DFT (PBE) gives orthorhombic YScN2 (space group Pmmn) an enthalpy of formation of -1.77 eV/atom.
WC predicts that trigonal ZrCo6Si4Ge2 (space group P3m1) has an enthalpy of formation of -0.58 eV/atom.
DFT (PBE) gives Si2CGe (space group R3m) an enthalpy of formation of 0.38 eV/atom.
PBE+D3(BJ) gives monoclinic BiSbS3 (space group P21/m) an enthalpy of formation of -0.42 eV/atom.
PET-OMat-S+D3(BJ) (machine-learned potential) predicts that trigonal InBPSb (space group P3m1) has an enthalpy of formation of 0.15 eV/atom.
optB88-vdW predicts that cubic VNiSi (space group F-43m) (remark: doubtful: it includes the strain energy of another functional's geometry) has an enthalpy of formation of -0.29 eV/atom.
PBE+D2 gives a freestanding sheet of trigonal NbS2 (space group P-3m1) (1 layer) (remark: doubtful: it includes the strain energy of another functional's geometry) an enthalpy of formation of -1.00 eV/atom.
PBE+D3(BJ) gives TiPd2Te4Se2 (space group P3m1) an enthalpy of formation of -0.42 eV/atom.
Experiment gives MgSe (Fm-3m) a formation enthalpy of -272 kJ/mol (NaCl type (B1), 298 K). r2SCAN meta-GGA gives rock-salt MgSe (space group Fm-3m) an enthalpy of formation of -1.46 eV/atom.
PBE+D3(BJ) predicts that monoclinic Hf2ZrS6 (space group C2/m) has an enthalpy of formation of -1.68 eV/atom.
r²SCAN+D4 predicts that Bi4SeS5 (space group Pm) has an enthalpy of formation of -0.48 eV/atom.
LAK gives monoclinic Sc2TaNbO8 (space group C2) (remark: doubtful: it includes the strain energy of another functional's geometry) an enthalpy of formation of -3.43 eV/atom.